Computed values

Task: estimate the r2SCAN meta-GGA result for Br2Cs5F11Zr2 (No. 12).
Answer: E_f -3.37 eV/atom

Task: estimate the r2SCAN meta-GGA result for copper rhodium chloride (CuRhCl4) (No. 74).
Answer: E_f -0.72 eV/atom

Q: What does r2SCAN+rVV10 give for Cs2Mn7Sb4Te2 (No. 35)?
A: The E_f is -0.48 eV/atom.

Task: estimate the DFT (PBE) result for Mg2Ag (Pnma).
Answer: E_f -0.18 eV/atom

Q: What does r2SCAN+U give for calcium lead manganese oxide (CaPbMn2O6) (No. 31)?
A: The E_f is -2.05 eV/atom.

Task: estimate the r2SCAN meta-GGA result for Mg2Mn3P10Si5 (No. 1).
Answer: E_f -0.41 eV/atom

Task: estimate the HSEsol result for AgBiCl6Cs2 double perovskite (No. 225).
Answer: E_f -1.46 eV/atom

Q: What does r2SCAN+rVV10 give for VOBrCl (C2)?
A: The E_f is -1.82 eV/atom.

Q: What does HSE06 hybrid DFT give for barium gold tin sulfide (BaAu2SnS4) (No. 23)?
A: The E_f is -0.84 eV/atom.

Q: What does DFT (PBE) give for cesium manganese fluoride (CsMnF4) (No. 140)?
A: The E_f is -2.60 eV/atom.

Task: estimate the r2SCAN meta-GGA result for NH4(HF)2F (Imm2).
Answer: E_f -1.24 eV/atom

Q: What does r2SCAN+U give for BIrO3 (No. 167)?
A: The E_f is -1.69 eV/atom.

Q: What does r2SCAN meta-GGA give for GaLiO6Si2 (No. 5)?
A: The E_f is -2.65 eV/atom.

Q: What does r2SCAN+U give for LiFe2F6 (C2)?
A: The E_f is -2.70 eV/atom.

Task: estimate the r2SCAN meta-GGA result for lithium manganese nitride (Li5MnN2) (No. 191).
Answer: E_f -0.47 eV/atom

Task: estimate the DFT (PBE) result for ScPt2Ga (Fm-3m).
Answer: E_f -0.95 eV/atom

Q: What does r2SCAN+D3 give for perovskite SrHfS3 (Pnma)?
A: The E_f is -2.12 eV/atom.

Task: estimate the HSE06 hybrid DFT result for half-Heusler LuPdSb.
Answer: E_f -1.27 eV/atom

Task: estimate the DFT (PBE) result for intermetallic Y4Ir (No. 125).
Answer: E_f -0.28 eV/atom

Q: What does r2SCAN+U give for Ca3Fe5O12 (R3)?
A: The E_f is -2.04 eV/atom.

Task: estimate the r2SCAN meta-GGA result for NaUO2(BO3) (P63/mmc).
Answer: E_f -2.84 eV/atom

Q: What does r2SCAN+rVV10 give for F6H2NaO6P3 (No. 60)?
A: The E_f is -2.39 eV/atom.

Q: What does DFT (PBE) give for zirconium bromide (ZrBr) (No. 164)?
A: The E_f is -0.95 eV/atom.

Task: estimate the r2SCAN meta-GGA result for NaPd2O4 (R-3m).
Answer: E_f -0.70 eV/atom

Task: estimate the rev-vdW-DF2 result for sodium magnesium arsenide (NaMgAs) (No. 166).
Answer: E_f -0.65 eV/atom

Q: What does optB86b-vdW give for ClOTl (No. 129)?
A: The E_f is -0.74 eV/atom.

Q: What does r2SCAN+rVV10 give for Cs2KrPt (No. 225)?
A: The E_f is -0.06 eV/atom.

Q: What does DFT (PBE) give for intermetallic Mg2IrSn (No. 216)?
A: The E_f is -0.21 eV/atom.

Task: estimate the r2SCAN meta-GGA result for Br3H4NNi (No. 140).
Answer: E_f -0.58 eV/atom

Task: estimate the DFT (PBE) result for intermetallic Ta2Os4PtAu (No. 139).
Answer: E_f -0.18 eV/atom

Q: What does DFT (PBE) give for GeAs2O4F2 (P-1)?
A: The E_f is -1.61 eV/atom.

Q: What does r2SCAN meta-GGA give for ordered Cs0.2K0.8Br (No. 139)?
A: The E_f is -1.97 eV/atom.